DFT results

crystal & space group & theory & shear modulus [GPa] & Young's modulus E [GPa] & ν & calculated density [g/cm3] & bulk modulus under hydrostatic loading [GPa] & universal anisotropy index A^U \\
\hline
orthorhombic La$_2$MnIr$_2$ & Immm, No. 71 & r²SCAN & 23.1 & 64.3 & 0.39 & 10.7 & 97.7 & 1.1 \\
AgCoCr4Se8 & F-43m & r²SCAN & 22.7 & 61.8 & 0.36 & 5.68 & 73.7 & 0.04 \\